Calculated properties

Calculations on the V<sub>Hf</sub>–Si<sub>Hf</sub> center in monoclinic hafnium dioxide (charge -4, C1 symmetry, local vibrational mode: the highest of 3) with r²SCAN yield a KE(O)/KE(mode) for O at 1.58 Å from defect Si (higher ratio of 2 such atoms) of 0.43, a fractional contribution of the defect's silicon atom to the kinetic energy of the mode of 0.38 and a proportion of the vibrational mode's kinetic energy carried by an O neighbour 1.58 Å away from the Si of the defect (lesser share of 2 such neighbours) of 0.16. Calculations on a regular Al-O bond near the interface of amorphous Al2O3 on amorphous InGaZn4O7 (0.9 Å into the amorphous Al2O3 from interface 1, total charge 0, reaction: Al-O + H2 → Al-H + H-O) with HISS (remark: one path at one site in one model; not checked against measurements) yield an E<sub>TS</sub> − E(site⁰) − E(H<sub>2</sub>, gas) of 2.09 eV and a FS energy referenced to the separated reactants, neutral site and gas-phase H<sub>2</sub> of 1.61 eV. With HSE06, we obtain for an O vacancy near the interface of a HfO<sub>2</sub> and SiO<sub>2</sub> bilayer on Si(110), HfO<sub>2</sub> outermost (1.0 Å into the amorphous SiO2 from interface 2, the first interface of SiO2 with HfO2, at a site bonded to 2 Hf + 1 Si, Fermi level at the VBM of Si, against O2 molecules) (remark: one site in one model; includes a wider rearrangement of the stack; not checked against measurements) a ΔE<sub>f</sub>, charge state +2 of 5.36 eV. With rev-vdW-DF2, we obtain for AlHI_ad → AlI_ad + H_ad on Al-terminated γ-TiAl (110) (remark: this method missed its lab check; no saddle, as the path falls straight to the products) a barrier along the proposed path, relative to the adsorbed reactant of 0.07 eV. Calculations on a single bismuth atom on free-standing graphene with a V2(555-777) defect with HSE06+rVV10 on r²SCAN+rVV10 geometries (remark: the same calculation in r2SCAN+rVV10 missed its lab check) yield an E<sub>bind</sub> at the most favourable binding site, free-atom reference, positive when bound of 0.93 eV, a transition-state energy for penetration relative to the free atom of 7.72 eV, an energy at the global minimum site vs. adatom on the pristine sheet of -0.73 eV and a transition-state energy for passing through the sheet, relative to an adatom on the pristine sheet of 7.92 eV. With harmonic transition-state theory on r²SCAN+rVV10//rev-vdW-DF2, we obtain for the reaction CH2C* → CH2* + C* on Si-terminated hexagonal MoSi2(10-11) (remark: the same calculation in rev-vdW-DF2 missed its lab check on barriers; no saddle was found on the path) a 200 °C forward rate constant, log10(k/s⁻¹) of -3.2, a 300 °C forward rate constant, log10(k/s⁻¹) of -0.2, a 400 °C forward rate constant, log10(k/s⁻¹) of 1.9 and a log₁₀(k_−1/s⁻¹), reverse step, per site with θ = 1 for each reacting adsorbate, T = 300 °C of -1.8. Calculations on the ligand-exchange pathway from BCl<sub>3</sub> + Zn(C<sub>2</sub>H<sub>5</sub>)<sub>2</sub> to BCl<sub>2</sub>CH<sub>2</sub>CH<sub>3</sub> + Zn(C<sub>2</sub>H<sub>5</sub>)Cl in the gas phase with PW6B95-D3(BJ)//ωB97X-D3(BJ) (remark: not checked against measurements) yield a 298 K activation enthalpy for the singlet channel measured from the separated-reactant asymptote of 10.5 kJ mol⁻¹. With harmonic transition-state theory on r²SCAN+rVV10//rev-vdW-DF2, we obtain for Al(CH3)3* + RuF5* → Al(CH3)3F* + RuF4* on Ru(0001) (remark: the same calculation in rev-vdW-DF2 missed its lab check on barriers; a lower path, on which other bonds change too, may exist; no saddle, as the path falls straight to the products; further bonds break past the saddle) a log10(k<sub>f</sub>/s⁻¹) at 200 °C, per site at unit coverages of 8.6, a log10(k<sub>f</sub>/s⁻¹) at 300 °C, per site at unit coverages of 9.3 and a log10(k<sub>f</sub>/s⁻¹) at 400 °C, per site at unit coverages of 9.8. Calculations on O_i in a melt-quenched a-InGaZnO<sub>4</sub> model, dT/dt = -3 K/ps during the quench (at a site where it rests at charge 0 as a peroxide ion, with O bonded to Ga at 1.98 Å, In at 2.39 Å, In at 2.48 Å, and O bonded to Zn at 2.09 Å, Zn at 2.12 Å, Ga at 2.13 Å) with r²SCAN (remark: a learned potential made the glass; not checked against measurements, and a related check on crystals missed; a single hole may be bound too weakly; one site in one model) yield a trap depth E<sub>c</sub> − E<sub>t</sub> (0/-1) of 0.31 eV and a trap level E<sub>t</sub> − E<sub>v</sub> (0/-1) of 1.23 eV. Calculations on bcc W(110) slab with one Ru adsorbate atom per surface supercell (114 Å² surface cell) with r²SCAN yield an average W–Ru bond length between deposited atoms and the substrate of 2.61 Å. With ωB97M-V//ωB97X-D3(BJ), we obtain for gas-phase fragmentation of the B(SiH<sub>3</sub>)<sub>3</sub>⁻ anion to B(SiH<sub>3</sub>)<sub>2</sub>⁻ and neutral SiH<sub>3</sub> (remark: not checked against measurements) an energy of dissociation at 0 K of 3.82 eV. Calculations on interstitial hydrogen in amorphous indium gallium zinc oxide (In:Ga:Zn = 2:3:1) (mean over sites) with r²SCAN (remark: a learned potential made the glass; not checked against measurements; the RPA puts such levels lower in energy) yield a (+1/-1) transition level below the conduction band minimum (only hydride configurations counted for charge -1) of -1.01 eV. With ωB97M-V//ωB97X-D3(BJ), we obtain for gaseous V(O)H2⁻ (triplet, anion of: dihydridooxovanadium) (remark: the singlet is spin-contaminated, so the true gap is probably about twice this) a relative electronic energy of the singlet (triplet = 0) of 0.36 eV. With r²SCAN, we obtain for an O atom (bonded to 3 In and 1 Zn; 3.96 Å from the defect) at an O vacancy (charge +2; the missing O was bonded to 1 Ga and 3 Zn; nearest metals Ga at 2.1 Å, Zn at 2.2 Å, Zn at 2.3 Å, Zn at 2.7 Å and Zn at 3.2 Å) in amorphous phase of In-Ga-Zn-O with 2:1:2 cation stoichiometry (remark: not checked against measurements; a learned potential made the glass; includes a lasting rearrangement of the glass; without the cell's charged background, about 0.2 eV higher per unit of positive charge; with the core hole its sign may differ) an initial-state O 1s core-level binding energy shift relative to the O average in the defect-free film of -0.29 eV and an O 1s binding energy shift without final-state effects, relative to the same atom in the absence of the defect of 0.00 eV. With r²SCAN+rVV10, we obtain for polar orthorhombic (Pca21) ZrO2 with Gd on 3.12% of the cation sites and Nb on 3.12% of the cation sites (stress-free, one quasi-random Zr30GdNbO64 cell) (remark: not checked against measurements) a polycrystalline bulk modulus in the Hill approximation of 205 GPa and a G<sub>H</sub> of 107 GPa. With transition-state theory on PBE0-D3(BJ), we obtain for the gas-phase reaction Ga(hfac)3 + H2O → Ga(OH)(hfac)2 + Hhfac (hfac: hexafluoroacetylacetonato) (remark: not checked against measurements; the saddle lies below the separated products; the barrier from the reactants' complex may be much higher) a common logarithm of the pseudo-unimolecular rate constant in s⁻¹ at 200 °C with the co-reactant at 100 Pa of -5.8, a common logarithm of the pseudo-unimolecular rate constant in s⁻¹ at 300 °C with the co-reactant at 100 Pa of -4.4 and a common logarithm of the pseudo-unimolecular rate constant in s⁻¹ at 400 °C with the co-reactant at 100 Pa of -3.5. With a collision-limit estimate on ωB97M-V//PBE0-D3(BJ), we obtain for the gas-phase reaction InCl2(OSiH3) → InCl(OSiH3) + Cl (remark: not checked against measurements) a common logarithm of an upper bound on the high-pressure-limit rate constant in s⁻¹ at 200 °C of -23.2, a common logarithm of an upper bound on the high-pressure-limit rate constant in s⁻¹ at 300 °C of -16.2 and a common logarithm of an upper bound on the high-pressure-limit rate constant in s⁻¹ at 400 °C of -11.3. Calculations on a dangling bond of N3≡Ga• type near the SiO<sub>2</sub> interface with both polar faces of GaN (0.7 Å into the GaN from interface 1, the Ga face, (0001), of GaN against SiO2, total charge 0, reaction: Ga-H + H2O → Ga-OH + H2) with RPBE (remark: one path at one site in one model; an end point may not be fully relaxed; more than one step, with one saddle converged; not checked against measurements) yield an activation energy of the forward reaction of 2.66 eV. With harmonic transition-state theory on r²SCAN+rVV10//rev-vdW-DF2, we obtain for dissociation of adsorbed CH<sub>3</sub>O into CH<sub>3</sub>* and O* on Si-terminated C54 TiSi<sub>2</sub>(111) (remark: the same calculation in rev-vdW-DF2 missed its lab check on barriers; a lower minimum than the products' lies just after the saddle) a log₁₀(k_−1/s⁻¹), reverse step, per site with θ = 1 for each reacting adsorbate, T = 300 °C of -8.0. Calculations on the gas-phase dissociative electron attachment e⁻ + AlMe(OiPr) → Al(OiPr) + CH3⁻ with ωB97M-V//ωB97X-D3(BJ) (remark: not checked against measurements) yield a thermodynamic energy threshold E<sub>thr</sub> at 0 K of 1.19 eV. Calculations on the gas-phase addition MoOCl3 + SiH4 → Mo(SiH3)(OH)Cl3 with transition-state theory with Eckart tunneling on ωB97M-V//ωB97X-D3(BJ) (remark: not checked against measurements; may be far slower at low pressure) yield a decadic logarithm of the reaction rate constant in cm³ per molecule per second at 100 °C in the high-pressure limit of -34.9, a decadic logarithm of the reaction rate constant in cm³ per molecule per second at 200 °C in the high-pressure limit of -30.6, a decadic logarithm of the reaction rate constant in cm³ per molecule per second at 300 °C in the high-pressure limit of -27.7 and a decadic logarithm of the reaction rate constant in cm³ per molecule per second at 400 °C in the high-pressure limit of -25.6. With r²SCAN+rVV10, we obtain for anatase-type TiO<sub>2</sub> with Ti-site co-doping by 1 Al and 1 V per 16 formula units (lowest arrangement found, stress-free, space group P1, the ideal anatase cell's axes a ≤ b) (remark: not checked against measurements) an a of 3.759 Å, a cell parameter along the b axis of 3.773 Å, a lattice parameter c of 9.459 Å, a unit-cell volume per formula unit (V/Z) of 33.53 Å³ and a largest departure of a unit-cell angle from 90° of 0.2 deg. With r²SCAN-D4//ωB97X-D3(BJ), we obtain for gaseous SnFI2 (name: fluorodiiodotin) (remark: not checked against measurements; probably a little low, as the bonds to iodine come out too short) a VEA of 3.08 eV and a VDE (anion) of 3.93 eV. With r²SCAN+rVV10//rev-vdW-DF2, we obtain for dissociation of adsorbed CH<sub>3</sub>C(CH<sub>2</sub>)NC(CH<sub>3</sub>)NC(CH<sub>2</sub>)CH<sub>2</sub> into adsorbed CH<sub>2</sub>C(CH<sub>2</sub>)NC(CH<sub>3</sub>)NC(CH<sub>2</sub>)CH<sub>2</sub> and an adsorbed H atom on Ni-terminated δ-Ni<sub>2</sub>Si(100) (axes b < a < c) (remark: not checked against measurements) a reaction energy for separately adsorbed reactants and products of 0.28 eV.